Simulation summary

At the DFT (r2SCAN) level, Co3Y4 (R-3m) shows an Y 4d PDOS at E_F (states/eV/Y atom) of 0.23 and a Co 3d PDOS at E_F (states/eV/Co atom) of 0.23.